Simulation summary

clean Ru(10$\bar{1}$0), reaction MoCl5 → MoCl4* + Cl*, cell footprint 0.92 nm², gas pressure set to 10 Pa by transition-state theory on r²SCAN+rVV10 (remark: this method missed its lab check on sticking probabilities; r2SCAN+rVV10's magnetism here may be an artefact) -> log10 of the net rate per site in s⁻¹, ignoring competing reactions (150 °C) 4.2, log10 of the net rate per site in s⁻¹, ignoring competing reactions (250 °C) 4.1, log10 of the net rate per site in s⁻¹, ignoring competing reactions (350 °C) 4.1, log10 of the net rate per site in s⁻¹, ignoring competing reactions (450 °C) 4.1
clean W(110), reaction MoCl5 → MoCl4* + Cl* at a full inhibitor layer of benzoic acid (bound by PhCOOH → C7H5O2* + ½ H2; 2.0 per nm²), less one molecule per cell,, cell footprint 1.48 nm², gas pressure set to 10 Pa by transition-state theory on optB88-vdW//r²SCAN+rVV10 (remark: not checked against measurements; from a constrained structure, not a true saddle; the product can fall back, so it assumes a further step that takes 1 s; with estimated vibrations) -> log10 of the net rate per site in s⁻¹, ignoring competing reactions (250 °C) 1.5, log10 of the net rate per site in s⁻¹, ignoring competing reactions (400 °C) 1.3, log10 of the net rate per site in s⁻¹, ignoring competing reactions (550 °C) 1.3
amorphous MoO3 with 4.1 OH per nm² (a model of molybdenum's native oxide), reaction [C2H3O2]* + MoO2Cl2 → Cl* + [C2H3O2]MoO2Cl* at a full inhibitor layer of acetic acid (bound by AcOH + OH* → C2H3O2* + H2O; 4.1 per nm²), less one molecule per cell,, 1.46 nm² cell, gas at 10 Pa by transition-state theory on ωB97M-V//r²SCAN+rVV10 (remark: not checked against measurements; a structure isn't fully relaxed; from a constrained structure, not a true saddle; one patch of a glass that a learned potential made; the product can fall back, so it assumes a further step that takes 1 s; the reference layer relaxed to a lower form; with estimated vibrations) -> log10 of the net rate per site in s⁻¹, ignoring competing reactions (250 °C) -6.0, log10 of the net rate per site in s⁻¹, ignoring competing reactions (400 °C) -7.8, log10 of the net rate per site in s⁻¹, ignoring competing reactions (550 °C) -9.0
amorphous HfO$_2$ with 6.7 OH/nm², reaction O-H* + HfCl4 → O-HfCl3* + HCl at a full inhibitor layer of FC6H4NH2 (bound by FC6H4NH2 + OH* → C6H5NF* + H2O; 3.3 per nm²), cell footprint 1.19 nm², gas pressure set to 10 Pa by transition-state theory on rev-vdW-DF2//r²SCAN+rVV10 (remark: not checked against measurements; from a constrained structure, not a true saddle; one patch of a glass that a learned potential made; the top may be a constrained point on the way into the layer; with estimated vibrations) -> log10 of the net rate per site in s⁻¹, ignoring competing reactions (150 °C) 1.1, log10 of the net rate per site in s⁻¹, ignoring competing reactions (250 °C) 0.7, log10 of the net rate per site in s⁻¹, ignoring competing reactions (350 °C) 0.6
bare (100) face of TiN, reaction LaCp3 → C15H14La* + H* (by C-H scission, with the H going to the surface's N; LaCp3 = tris(cyclopentadienyl)lanthanum), cell footprint 1.16 nm², gas pressure set to 10 Pa by transition-state theory on optB88-vdW//r²SCAN+rVV10 (remark: r2SCAN+rVV10 missed its lab check on sticking probabilities; the product can fall back, so it assumes a further step that takes 1 s; with estimated vibrations) -> log10 of the net rate per site in s⁻¹, ignoring competing reactions (150 °C) -8.1, log10 of the net rate per site in s⁻¹, ignoring competing reactions (250 °C) -9.1, log10 of the net rate per site in s⁻¹, ignoring competing reactions (350 °C) -9.9, log10 of the net rate per site in s⁻¹, ignoring competing reactions (450 °C) -10.4
amorphous WO3 with 4.1 OH per nm² (a model of tungsten's native oxide), carrying the product of O-H* + MoOCl4 → O-MoOCl3* + HCl, reaction MoOCl3* + H2 → MoHOCl2* + HCl, 1.46 nm² cell, gas at 10 Pa by transition-state theory on HSE06-D3(BJ)//r²SCAN+rVV10 (remark: not checked against measurements; one patch of a glass that a learned potential made; the precursor's own reaction is doubtful; the reference surface relaxed to a lower form) -> log10 of the net rate per site in s⁻¹, ignoring competing reactions (150 °C) -12.3, log10 of the net rate per site in s⁻¹, ignoring competing reactions (250 °C) -9.5, log10 of the net rate per site in s⁻¹, ignoring competing reactions (350 °C) -7.6, log10 of the net rate per site in s⁻¹, ignoring competing reactions (450 °C) -6.2
methylated amorphous SiO2 (a model of SiOCH), with 2.8 Si-CH3 and 1.4 OH per nm², reaction O-H* + Ru(EtCp)(NC4H4) → O-Ru(NC4H4)* + EtCpH (Ru(EtCp)(NC4H4) = (ethylcyclopentadienyl)(pyrrolyl)ruthenium), 1.45 nm² cell, gas at 10 Pa by transition-state theory on HSE06-D3(BJ)//r²SCAN+rVV10 (remark: r2SCAN+rVV10 missed its lab check on sticking probabilities; a lower path may exist; one patch of a glass that a learned potential made; the product can fall back, so it assumes a further step that takes 1 s; the slab may have a lower form) -> log10 of the net rate per site in s⁻¹, ignoring competing reactions (150 °C) -22.3, log10 of the net rate per site in s⁻¹, ignoring competing reactions (250 °C) -17.4, log10 of the net rate per site in s⁻¹, ignoring competing reactions (350 °C) -14.2, log10 of the net rate per site in s⁻¹, ignoring competing reactions (450 °C) -12.2
clean Cu(100), reaction Ru(EtCp)2 → C14H17Ru* + H* (by C-H scission; Ru(EtCp)2 = bis(ethylcyclopentadienyl)ruthenium) at a full inhibitor layer of (dimethylamino)trimethylsilane (bound by SiMe3(NMe2) → SiC5H14N* + ½ H2; 2.0 per nm²), less one molecule per cell,, cell footprint 1.01 nm², gas pressure set to 10 Pa by transition-state theory on optB88-vdW//r²SCAN+rVV10 (remark: not checked against measurements; assumes that the H is carried off; crowded by its periodic images; with estimated vibrations) -> log10 of the net rate per site in s⁻¹, ignoring competing reactions (150 °C) -0.3, log10 of the net rate per site in s⁻¹, ignoring competing reactions (250 °C) -0.4, log10 of the net rate per site in s⁻¹, ignoring competing reactions (350 °C) -0.4
a-Al$_2$O$_3$:OH (7.2 per nm²) with Ru(chd)(CO)$_2$* from the Ru(chd)(CO)$_3$ → Ru(chd)(CO)$_2$* + CO step, reaction Ru(chd)(CO)2* + H2 → RuH(CO)2(chd·H)* (and then RuC8H10O2 leaves to the gas), cell footprint 1.11 nm², gas pressure set to 10 Pa by transition-state theory on optB88-vdW//r²SCAN+rVV10 (remark: not checked against measurements; an upper limit; one patch of a glass that a learned potential made; the path runs on past a lower product; the saddle covers only part of the step; the saddle may be that of another motion; the slab has a lower form; with estimated vibrations) -> log10 of the net rate per site in s⁻¹, ignoring competing reactions (150 °C) -12.1, log10 of the net rate per site in s⁻¹, ignoring competing reactions (250 °C) -8.2, log10 of the net rate per site in s⁻¹, ignoring competing reactions (350 °C) -5.7, log10 of the net rate per site in s⁻¹, ignoring competing reactions (450 °C) -3.9
clean Mo(110), reaction Ta(NtBu)(NMe2)3 → Ta(NtBu)(NMe2)2* + NMe2* (Ta(NtBu)(NMe2)3 = (tert-butylimido)tris(dimethylamido)tantalum) at a full inhibitor layer of butanethiol (bound by BuSH → C4H9S* + ½ H2; 5.9 per nm²), cell footprint 1.54 nm², gas pressure set to 10 Pa by transition-state theory on optB88-vdW//r²SCAN+rVV10 (remark: not checked against measurements; from a constrained structure, not a true saddle; the final products' energy is unknown; with estimated vibrations) -> log10 of the net rate per site in s⁻¹, ignoring competing reactions (150 °C) -94.9, log10 of the net rate per site in s⁻¹, ignoring competing reactions (250 °C) -78.0, log10 of the net rate per site in s⁻¹, ignoring competing reactions (350 °C) -66.4
Si-OH/Ge-H-terminated Si$_{0.5}$Ge$_{0.5}$(100), every dimer having OH on its Si and H on its Ge, on alternate sides of the row, reaction O-[C3H9Si]* + Hf(NMe2)4 → O-Hf(NMe2)3* + [C3H9Si]NMe2 (Hf(NMe2)4 = tetrakis(dimethylamido)hafnium) at a full inhibitor layer of (dimethylamino)trimethylsilane (bound by SiMe3(NMe2) + H* → SiC3H9* + C2H7N; 3.3 per nm²), less one molecule per cell,, cell footprint 1.22 nm², gas pressure set to 10 Pa by transition-state theory on rev-vdW-DF2//r²SCAN+rVV10 (remark: not checked against measurements; from a constrained structure, not a true saddle; one random arrangement of the alloy; with estimated vibrations) -> log10 of the net rate per site in s⁻¹, ignoring competing reactions (150 °C) -28.6, log10 of the net rate per site in s⁻¹, ignoring competing reactions (250 °C) -24.4, log10 of the net rate per site in s⁻¹, ignoring competing reactions (350 °C) -21.5
clean Rh(111), reaction MoOCl4 → MoCl4* + O*, cell footprint 0.99 nm², gas pressure set to 10 Pa by transition-state theory on optB88-vdW//r²SCAN+rVV10 (remark: r2SCAN+rVV10 missed its lab check on sticking probabilities; a lower path may exist; a lower, reacted state exists; its electronic state is in doubt; r2SCAN+rVV10's magnetism here may be an artefact; the product can fall back, so it assumes a further step that takes 1 s; with estimated vibrations) -> log10 of the net rate per site in s⁻¹, ignoring competing reactions (150 °C) -4.9, log10 of the net rate per site in s⁻¹, ignoring competing reactions (250 °C) -4.0, log10 of the net rate per site in s⁻¹, ignoring competing reactions (350 °C) -3.4, log10 of the net rate per site in s⁻¹, ignoring competing reactions (450 °C) -2.9
NH$_2$/NH-terminated amorphous Si$_3$N$_4$ (4.3 NH$_2$/nm², 4.3 NH/nm²), reaction N-H* + Y(MeCp)3 → N-Y(MeCp)2* + MeCpH (Y(MeCp)3 = tris(methylcyclopentadienyl)yttrium), cell footprint 1.16 nm², gas pressure set to 10 Pa by transition-state theory on HSE06-D3(BJ)//r²SCAN+rVV10 (remark: r2SCAN+rVV10 missed its lab check on sticking probabilities; its edge-sharing tetrahedra may be unusually reactive; one patch of a glass that a learned potential made; the reference surface relaxed to a lower form; the slab has a lower form) -> log10 of the net rate per site in s⁻¹, ignoring competing reactions (150 °C) -0.4, log10 of the net rate per site in s⁻¹, ignoring competing reactions (250 °C) 1.2, log10 of the net rate per site in s⁻¹, ignoring competing reactions (350 °C) 0.6, log10 of the net rate per site in s⁻¹, ignoring competing reactions (450 °C) 0.2